First-principles data

## Te₂S₄ in C2/m, light: 520, lifetime: 1, gap: HSE06, bands: semilocal
AMSET (on r²SCAN's bands) results
electron mobility in the cell: 32.9 cm2/V·s
hole mobility μp in the solar cell: 28.6 cm2/V·s

## Ga₂In₃Cu₃P₂S₆ in Cm
AMSET (on r²SCAN's bands) results
electron mobility in the cell: 825.1 cm2/V·s
hole mobility μp in the solar cell: 33.4 cm2/V·s